Relaxed structures from a DFT study of MoF6 adsorbed on aminated monoclinic HfO2(001), with 3.8 bridging NH2 and 3.8 bridging OH per nm²

They can include metastable forms and reference structures, such as a clean host or a free molecule. Learned potentials proposed many of the starting structures, and made any amorphous part.

A slab (F6H24Hf32MoN8O64), relaxed in r2SCAN+rVV10 with the first 40 atoms held:
135
Lattice="10.179 0 0 0 10.3684 0 0 0 33" pbc="T T F"
H 4.284 1.05 5.001
H 9.373 1.047 5
H 4.287 6.232 5
H 9.374 6.232 5.001
H 3.098 2.048 5.49
H 8.188 2.046 5.488
H 3.101 7.231 5.486
H 8.187 7.23 5.488
N 3.767 1.36 5.815
N 8.857 1.359 5.814
N 3.769 6.543 5.813
N 8.856 6.543 5.814
O 4.429 3.962 6.258
O 9.518 3.962 6.258
O 4.428 9.146 6.258
O 9.518 9.146 6.258
H 0.518 0.019 6.366
H 5.608 0.019 6.365
H 0.519 5.203 6.365
H 5.607 5.203 6.369
O 1.145 0.739 6.639
O 6.234 0.739 6.64
O 1.146 5.925 6.638
O 6.234 5.923 6.642
Hf 2.993 4.974 7.156
Hf 8.082 4.974 7.157
Hf 2.992 10.159 7.157
Hf 8.082 10.158 7.157
Hf 5.071 2.413 7.383
Hf 10.161 2.412 7.382
Hf 5.071 7.597 7.383
Hf 10.16 7.596 7.383
O 1.775 3.385 7.637
O 6.864 3.384 7.637
O 1.775 8.568 7.637
O 6.864 8.569 7.637
O 3.574 1.24 8.471
O 8.664 1.239 8.471
O 3.574 6.424 8.47
O 8.663 6.423 8.471
O 4.036 3.899 8.773
O 9.132 3.893 8.768
O 4.032 9.078 8.786
O 9.136 9.081 8.77
O 0.789 1.685 9.323
O 5.867 1.696 9.33
O 0.785 6.872 9.32
O 5.868 6.883 9.329
Hf 7.554 7.963 9.647
Hf 2.463 2.781 9.656
Hf 7.556 2.773 9.652
Hf 2.454 7.969 9.669
Hf 4.701 0.221 10.11
Hf 9.805 0.216 10.112
Hf 4.691 5.417 10.108
Hf 9.794 5.399 10.103
O 6.409 4.314 10.34
O 6.416 9.495 10.345
O 1.319 4.292 10.376
O 1.333 9.486 10.395
O 8.233 1.33 11.042
O 8.22 6.516 11.038
O 3.123 1.337 11.065
O 3.115 6.533 11.067
O 3.618 3.849 11.325
O 8.711 3.839 11.32
O 8.714 9.021 11.314
O 3.626 9.044 11.379
O 0.367 0.879 12.013
O 5.431 0.855 11.997
O 5.405 6.043 12.014
O 0.36 6.065 11.985
Hf 7.119 4.927 12.249
Hf 2.078 4.969 12.281
Hf 7.14 10.119 12.261
Hf 2.099 10.173 12.32
Hf 4.288 2.396 12.703
Hf 9.367 2.382 12.703
Hf 9.339 7.547 12.675
Hf 4.276 7.59 12.758
O 6.005 3.424 12.977
O 6.002 8.608 12.987
O 0.878 8.658 13.011
O 0.881 3.502 13.052
O 7.815 1.245 13.593
O 7.783 6.428 13.585
O 2.712 1.328 13.669
O 2.709 6.445 13.679
O 8.271 3.903 13.889
O 3.227 3.961 13.911
O 8.293 9.084 13.879
O 3.158 9.165 14.024
O 4.998 1.79 14.642
O 10.049 1.79 14.703
O 10.049 6.918 14.656
O 4.97 6.983 14.715
Hf 1.64 2.765 14.924
Hf 1.526 8.075 14.886
Hf 6.811 2.688 14.963
Hf 6.792 7.9 14.958
Hf 8.903 0.131 15.229
Hf 8.807 5.354 15.208
Hf 3.796 5.4 15.272
Hf 3.902 0.329 15.438
O 5.681 9.608 15.542
O 5.608 4.42 15.559
O 0.449 4.365 15.731
O 0.515 9.544 15.689
H 6.208 5.119 15.937
H 6.299 10.28 15.942
H 1.407 0.388 16.09
O 7.444 1.164 16.112
F 2.073 6.395 16.088
O 7.392 6.362 16.113
O 2.079 1.132 16.179
H 1.023 5.021 16.153
N 2.935 3.771 16.508
N 8.014 3.786 16.55
N 8.073 8.949 16.546
O 3.115 8.668 16.697
H 3.67 3.105 16.775
H 8.671 3.106 16.915
H 8.731 8.262 16.896
N 4.441 1.001 17.325
H 7.471 4.113 17.341
F 4.239 6.336 17.251
H 7.516 9.229 17.345
H 2.459 3.978 17.382
H 5.353 0.911 17.755
H 3.755 1.165 18.049
F 5.406 8.487 18.112
Mo 3.639 7.968 18.233
F 1.975 7.221 18.542
F 3.261 9.392 19.305
F 4.162 6.907 19.687

A slab (F6H24Hf32MoN8O64), relaxed in r2SCAN+rVV10 with the first 40 atoms held:
135
Lattice="10.179 0 0 0 10.3684 0 0 0 33" pbc="T T F"
H 4.284 1.05 5.001
H 9.373 1.047 5
H 4.287 6.232 5
H 9.374 6.232 5.001
H 3.098 2.048 5.49
H 8.188 2.046 5.488
H 3.101 7.231 5.486
H 8.187 7.23 5.488
N 3.767 1.36 5.815
N 8.857 1.359 5.814
N 3.769 6.543 5.813
N 8.856 6.543 5.814
O 4.429 3.962 6.258
O 9.518 3.962 6.258
O 4.428 9.146 6.258
O 9.518 9.146 6.258
H 0.518 0.019 6.366
H 5.608 0.019 6.365
H 0.519 5.203 6.365
H 5.607 5.203 6.369
O 1.145 0.739 6.639
O 6.234 0.739 6.64
O 1.146 5.925 6.638
O 6.234 5.923 6.642
Hf 2.993 4.974 7.156
Hf 8.082 4.974 7.157
Hf 2.992 10.159 7.157
Hf 8.082 10.158 7.157
Hf 5.071 2.413 7.383
Hf 10.161 2.412 7.382
Hf 5.071 7.597 7.383
Hf 10.16 7.596 7.383
O 1.775 3.385 7.637
O 6.864 3.384 7.637
O 1.775 8.568 7.637
O 6.864 8.569 7.637
O 3.574 1.24 8.471
O 8.664 1.239 8.471
O 3.574 6.424 8.47
O 8.663 6.423 8.471
O 4.041 3.899 8.77
O 9.123 3.894 8.782
O 4.04 9.077 8.774
O 9.127 9.082 8.778
O 0.784 1.687 9.319
O 5.877 1.686 9.326
O 0.784 6.869 9.323
O 5.873 6.873 9.325
Hf 2.464 2.776 9.648
Hf 7.552 2.777 9.665
Hf 2.462 7.96 9.657
Hf 7.551 7.963 9.659
Hf 4.711 0.212 10.109
Hf 9.785 0.23 10.111
Hf 4.697 5.41 10.106
Hf 9.781 5.41 10.113
O 1.308 4.288 10.371
O 6.408 4.299 10.374
O 1.315 9.484 10.366
O 6.414 9.474 10.39
O 3.134 1.331 11.039
O 3.136 6.521 11.04
O 8.214 6.527 11.049
O 8.21 1.34 11.073
O 3.617 3.842 11.313
O 3.628 9.028 11.334
O 8.718 9.042 11.34
O 8.709 3.851 11.359
O 0.348 0.89 11.998
O 5.439 0.858 12.001
O 0.351 6.072 11.994
O 5.439 6.059 12.014
Hf 2.053 4.95 12.257
Hf 7.135 4.935 12.28
Hf 2.05 10.129 12.267
Hf 7.167 10.15 12.306
Hf 4.262 2.373 12.681
Hf 4.31 7.597 12.724
Hf 9.38 7.6 12.704
Hf 9.374 2.393 12.756
O 5.979 3.427 13.005
O 0.901 8.643 13.024
O 0.857 3.527 13.071
O 6.006 8.67 13.071
O 2.688 1.274 13.6
O 7.824 6.448 13.609
O 2.727 6.463 13.592
O 7.795 1.264 13.698
O 3.192 3.928 13.88
O 3.192 9.122 13.9
O 8.328 9.112 13.936
O 8.239 3.917 13.963
O 4.947 1.761 14.649
O 10.099 1.791 14.68
O 10.079 6.949 14.716
O 4.963 7.031 14.738
Hf 1.707 2.749 14.998
Hf 6.628 2.79 14.986
Hf 1.714 7.917 14.975
Hf 6.796 7.94 14.991
Hf 3.747 0.189 15.24
Hf 3.761 5.404 15.191
Hf 8.886 5.403 15.181
Hf 8.935 0.215 15.307
O 5.701 4.607 15.439
O 0.568 9.592 15.646
O 5.578 9.535 15.714
O 0.487 4.409 15.798
H 6.313 5.279 15.86
H 1.15 10.295 16.038
O 2.327 1.214 16.124
H 1.129 5.119 16.079
O 7.477 6.341 16.148
O 2.306 6.378 16.118
O 7.338 1.189 16.167
N 3.056 3.821 16.526
H 5.915 9.961 16.524
N 8.065 8.95 16.554
N 2.969 8.983 16.567
H 3.752 3.147 16.834
N 8.084 3.571 16.814
H 8.782 8.28 16.817
H 3.643 8.309 16.908
F 5.824 2.689 17.027
H 9.085 3.455 16.98
F 9.402 1.165 17.19
H 2.575 4.117 17.369
H 7.625 9.192 17.437
H 2.439 9.286 17.377
H 7.761 4.285 17.469
Mo 7.463 1.763 17.991
F 5.965 0.507 18.055
F 8.068 0.341 19.006
F 8.781 2.638 19.011
F 6.452 2.624 19.261

A slab (F6H24Hf32MoN8O64), relaxed in r2SCAN+rVV10 with the first 40 atoms held:
135
Lattice="10.179 0 0 0 10.3684 0 0 0 33" pbc="T T F"
H 4.284 1.05 5.001
H 9.373 1.047 5
H 4.287 6.232 5
H 9.374 6.232 5.001
H 3.098 2.048 5.49
H 8.188 2.046 5.488
H 3.101 7.231 5.486
H 8.187 7.23 5.488
N 3.767 1.36 5.815
N 8.857 1.359 5.814
N 3.769 6.543 5.813
N 8.856 6.543 5.814
O 4.429 3.962 6.258
O 9.518 3.962 6.258
O 4.428 9.146 6.258
O 9.518 9.146 6.258
H 0.518 0.019 6.366
H 5.608 0.019 6.365
H 0.519 5.203 6.365
H 5.607 5.203 6.369
O 1.145 0.739 6.639
O 6.234 0.739 6.64
O 1.146 5.925 6.638
O 6.234 5.923 6.642
Hf 2.993 4.974 7.156
Hf 8.082 4.974 7.157
Hf 2.992 10.159 7.157
Hf 8.082 10.158 7.157
Hf 5.071 2.413 7.383
Hf 10.161 2.412 7.382
Hf 5.071 7.597 7.383
Hf 10.16 7.596 7.383
O 1.775 3.385 7.637
O 6.864 3.384 7.637
O 1.775 8.568 7.637
O 6.864 8.569 7.637
O 3.574 1.24 8.471
O 8.664 1.239 8.471
O 3.574 6.424 8.47
O 8.663 6.423 8.471
O 4.036 3.897 8.783
O 9.133 3.897 8.771
O 4.038 9.082 8.772
O 9.129 9.079 8.772
O 0.783 1.691 9.326
O 5.869 1.697 9.332
O 0.783 6.873 9.326
O 5.866 6.883 9.336
Hf 2.46 2.779 9.663
Hf 7.552 2.782 9.653
Hf 2.464 7.96 9.654
Hf 7.556 7.957 9.657
Hf 4.696 0.224 10.107
Hf 9.787 0.22 10.105
Hf 4.699 5.408 10.113
Hf 9.795 5.404 10.112
O 1.33 4.303 10.378
O 6.421 4.321 10.35
O 1.32 9.483 10.365
O 6.412 9.489 10.358
O 8.217 1.336 11.041
O 3.128 6.519 11.047
O 8.225 6.516 11.05
O 3.126 1.34 11.053
O 8.718 3.842 11.319
O 3.621 9.025 11.324
O 8.713 9.023 11.329
O 3.628 3.849 11.362
O 5.412 0.844 12.015
O 0.342 0.87 12.001
O 0.352 6.05 12.019
O 5.425 6.042 12.027
Hf 7.143 4.941 12.272
Hf 2.076 4.963 12.291
Hf 2.055 10.135 12.266
Hf 7.141 10.125 12.262
Hf 4.294 2.395 12.73
Hf 9.364 2.396 12.69
Hf 4.293 7.598 12.71
Hf 9.371 7.573 12.72
O 6.027 3.392 12.952
O 0.905 3.454 13.017
O 5.997 8.638 13.024
O 0.887 8.655 13.031
O 2.688 1.281 13.628
O 7.814 1.259 13.597
O 7.795 6.446 13.613
O 2.741 6.481 13.612
O 8.303 3.923 13.889
O 3.194 9.146 13.895
O 8.278 9.108 13.902
O 3.18 3.963 13.99
O 4.979 1.79 14.715
O 10.072 1.792 14.709
O 10.045 6.992 14.734
O 4.939 7.057 14.761
Hf 1.63 2.764 14.934
Hf 6.786 2.732 14.956
Hf 1.668 7.94 14.971
Hf 6.781 7.939 14.996
Hf 3.755 0.222 15.231
Hf 8.846 0.192 15.219
Hf 8.842 5.382 15.237
Hf 3.795 5.481 15.291
O 5.687 4.481 15.4
O 0.55 4.409 15.724
O 0.535 9.643 15.707
O 5.611 9.647 15.676
H 6.227 5.122 15.917
H 1.165 5.147 16.025
H 1.142 10.348 16.031
H 6.233 10.36 15.981
O 7.435 1.214 16.125
O 2.217 6.385 16.088
O 7.434 6.423 16.134
O 2.341 1.312 16.167
F 3.024 3.825 16.574
N 8.036 3.819 16.551
N 2.985 9.005 16.555
N 8.07 9.009 16.561
H 8.675 3.123 16.918
H 3.669 8.324 16.867
H 8.711 8.301 16.9
H 7.477 4.128 17.341
F 4.43 5.579 17.369
H 2.442 9.243 17.378
H 7.549 9.334 17.367
H 2.612 1.954 17.704
F 5.181 3.176 17.808
N 2.795 2.459 18.598
Mo 3.764 4.087 18.628
F 2.364 5.272 18.657
H 2.622 1.955 19.456
F 5.12 4.912 19.587
F 3.387 3.728 20.426

A slab (F6H24Hf32MoN8O64), relaxed in r2SCAN+rVV10 with the first 40 atoms held:
135
Lattice="10.179 0 0 0 10.3684 0 0 0 33" pbc="T T F"
H 4.284 1.05 5.001
H 9.373 1.047 5
H 4.287 6.232 5
H 9.374 6.232 5.001
H 3.098 2.048 5.49
H 8.188 2.046 5.488
H 3.101 7.231 5.486
H 8.187 7.23 5.488
N 3.767 1.36 5.815
N 8.857 1.359 5.814
N 3.769 6.543 5.813
N 8.856 6.543 5.814
O 4.429 3.962 6.258
O 9.518 3.962 6.258
O 4.428 9.146 6.258
O 9.518 9.146 6.258
H 0.518 0.019 6.366
H 5.608 0.019 6.365
H 0.519 5.203 6.365
H 5.607 5.203 6.369
O 1.145 0.739 6.639
O 6.234 0.739 6.64
O 1.146 5.925 6.638
O 6.234 5.923 6.642
Hf 2.993 4.974 7.156
Hf 8.082 4.974 7.157
Hf 2.992 10.159 7.157
Hf 8.082 10.158 7.157
Hf 5.071 2.413 7.383
Hf 10.161 2.412 7.382
Hf 5.071 7.597 7.383
Hf 10.16 7.596 7.383
O 1.775 3.385 7.637
O 6.864 3.384 7.637
O 1.775 8.568 7.637
O 6.864 8.569 7.637
O 3.574 1.24 8.471
O 8.664 1.239 8.471
O 3.574 6.424 8.47
O 8.663 6.423 8.471
O 4.037 3.894 8.767
O 9.129 3.894 8.766
O 4.04 9.087 8.775
O 9.127 9.078 8.774
O 0.785 1.683 9.323
O 5.864 1.695 9.34
O 0.783 6.873 9.317
O 5.866 6.882 9.333
Hf 2.465 2.77 9.654
Hf 7.555 2.774 9.652
Hf 2.463 7.962 9.65
Hf 7.547 7.968 9.662
Hf 4.703 0.22 10.126
Hf 9.786 0.219 10.107
Hf 4.696 5.399 10.098
Hf 9.779 5.411 10.099
O 1.313 4.292 10.353
O 6.411 4.3 10.353
O 1.319 9.483 10.37
O 6.414 9.501 10.368
O 3.131 6.512 11.024
O 8.208 6.516 11.042
O 3.113 1.332 11.089
O 8.211 1.33 11.052
O 3.619 3.825 11.315
O 8.711 3.835 11.312
O 3.619 9.022 11.319
O 8.713 9.034 11.335
O 0.345 0.874 11.997
O 5.418 6.025 12.008
O 0.344 6.066 11.981
O 5.405 0.846 12.056
Hf 2.051 4.953 12.233
Hf 7.139 4.934 12.254
Hf 2.05 10.14 12.27
Hf 7.161 10.141 12.297
Hf 4.251 2.392 12.749
Hf 9.356 2.381 12.707
Hf 4.316 7.588 12.687
Hf 9.37 7.585 12.72
O 5.948 3.445 13.016
O 0.876 3.471 13.029
O 6.027 8.611 12.983
O 0.908 8.65 13.018
O 7.799 1.286 13.631
O 2.736 6.46 13.562
O 7.783 6.457 13.59
O 2.629 1.265 13.744
O 3.153 3.943 13.854
O 8.257 3.93 13.863
O 3.228 9.137 13.873
O 8.3 9.143 13.939
O 10.063 1.793 14.697
O 10.069 6.941 14.656
O 4.964 7.021 14.731
O 4.874 1.842 14.795
Hf 1.7 7.878 14.914
Hf 6.743 2.747 14.971
Hf 1.582 2.844 14.967
Hf 6.785 7.945 14.969
Hf 3.738 0.159 15.24
Hf 3.784 5.386 15.167
Hf 8.827 5.387 15.186
Hf 8.848 0.238 15.36
O 0.566 4.557 15.532
O 5.582 9.675 15.539
O 5.645 4.478 15.653
O 0.468 9.398 15.65
H 6.213 0.051 15.838
H 1.196 5.259 15.892
H 6.268 5.192 15.964
O 7.249 1.177 16.097
O 2.328 6.355 16.09
O 7.421 6.409 16.119
O 2.209 1.184 16.45
N 3.066 3.768 16.443
N 8.094 3.772 16.499
N 3.041 8.917 16.492
H 3.782 8.239 16.639
N 7.942 9.002 16.598
H 0.624 9.476 16.606
H 3.826 3.139 16.679
H 8.787 3.104 16.826
H 8.552 8.305 17.008
F 9.782 0.859 17.217
H 2.632 4.028 17.321
H 7.595 4.071 17.331
F 0.698 2.864 17.387
H 2.603 9.028 17.399
H 7.405 9.39 17.366
Mo 1.432 1.254 18.147
F 1.032 9.752 18.287
F 3 0.456 18.774
F 2.369 2.632 18.981
F 0.274 1.423 19.57

A slab (F6H24Hf32MoN8O64), relaxed in r2SCAN+rVV10 with the first 40 atoms held:
135
Lattice="10.179 0 0 0 10.3684 0 0 0 33" pbc="T T F"
H 4.284 1.05 5.001
H 9.373 1.047 5
H 4.287 6.232 5
H 9.374 6.232 5.001
H 3.098 2.048 5.49
H 8.188 2.046 5.488
H 3.101 7.231 5.486
H 8.187 7.23 5.488
N 3.767 1.36 5.815
N 8.857 1.359 5.814
N 3.769 6.543 5.813
N 8.856 6.543 5.814
O 4.429 3.962 6.258
O 9.518 3.962 6.258
O 4.428 9.146 6.258
O 9.518 9.146 6.258
H 0.518 0.019 6.366
H 5.608 0.019 6.365
H 0.519 5.203 6.365
H 5.607 5.203 6.369
O 1.145 0.739 6.639
O 6.234 0.739 6.64
O 1.146 5.925 6.638
O 6.234 5.923 6.642
Hf 2.993 4.974 7.156
Hf 8.082 4.974 7.157
Hf 2.992 10.159 7.157
Hf 8.082 10.158 7.157
Hf 5.071 2.413 7.383
Hf 10.161 2.412 7.382
Hf 5.071 7.597 7.383
Hf 10.16 7.596 7.383
O 1.775 3.385 7.637
O 6.864 3.384 7.637
O 1.775 8.568 7.637
O 6.864 8.569 7.637
O 3.574 1.24 8.471
O 8.664 1.239 8.471
O 3.574 6.424 8.47
O 8.663 6.423 8.471
O 4.039 3.895 8.771
O 9.128 3.896 8.771
O 4.041 9.083 8.775
O 9.126 9.08 8.778
O 0.784 1.688 9.324
O 5.872 1.689 9.332
O 0.784 6.874 9.323
O 5.87 6.876 9.328
Hf 2.465 2.774 9.655
Hf 7.556 2.775 9.656
Hf 2.465 7.961 9.653
Hf 7.549 7.965 9.662
Hf 4.707 0.218 10.12
Hf 9.786 0.223 10.108
Hf 4.699 5.402 10.103
Hf 9.782 5.412 10.107
O 1.316 4.299 10.361
O 6.41 4.297 10.363
O 1.32 9.486 10.364
O 6.415 9.486 10.382
O 3.131 6.515 11.039
O 8.212 6.521 11.048
O 3.127 1.332 11.063
O 8.215 1.333 11.054
O 3.619 3.835 11.323
O 8.713 3.839 11.323
O 3.625 9.021 11.327
O 8.717 9.032 11.345
O 0.35 0.879 11.998
O 5.427 0.861 12.033
O 5.432 6.045 12.004
O 0.341 6.067 11.999
Hf 2.055 4.963 12.246
Hf 7.148 4.944 12.264
Hf 2.051 10.133 12.262
Hf 7.166 10.139 12.302
Hf 4.27 2.389 12.726
Hf 9.366 2.389 12.717
Hf 4.311 7.581 12.708
Hf 9.369 7.593 12.733
O 0.882 3.488 13.032
O 5.957 3.468 13.027
O 0.903 8.645 13.02
O 5.998 8.647 13.03
O 7.808 1.291 13.632
O 2.716 6.467 13.599
O 7.792 6.461 13.608
O 2.674 1.262 13.662
O 3.174 3.949 13.885
O 8.263 3.938 13.88
O 3.205 9.108 13.882
O 8.293 9.143 13.946
O 4.912 1.813 14.742
O 10.073 1.808 14.71
O 4.97 6.996 14.736
O 10.067 6.955 14.721
Hf 1.645 2.819 14.944
Hf 1.692 7.891 14.945
Hf 6.731 2.754 14.97
Hf 6.786 7.939 14.993
Hf 3.778 0.142 15.204
Hf 3.763 5.394 15.221
Hf 8.823 5.381 15.22
Hf 8.836 0.267 15.358
F 0.461 9.481 15.552
O 5.607 4.447 15.702
O 0.526 4.461 15.662
O 5.584 9.616 15.668
H 6.212 10.366 15.945
H 1.139 5.167 16.001
H 6.236 5.155 16.01
O 7.233 1.169 16.093
O 2.328 6.403 16.126
O 7.402 6.39 16.134
O 2.341 1.247 16.178
N 2.968 3.818 16.53
N 8.075 3.766 16.512
N 2.887 9.034 16.547
N 8.032 8.98 16.586
H 8.786 3.1 16.798
H 3.669 3.153 16.838
H 8.7 8.297 16.928
H 3.513 8.351 16.961
H 2.125 1.113 17.121
O 9.637 0.897 17.311
H 2.286 9.356 17.299
H 7.593 4.023 17.367
H 2.45 4.091 17.36
H 7.527 9.296 17.408
F 0.62 2.949 18.406
F 1.66 0.592 18.648
Mo 10.073 1.3 18.95
F 8.481 2.131 19.356
F 9.53 10.031 19.608
F 0.535 1.693 20.667
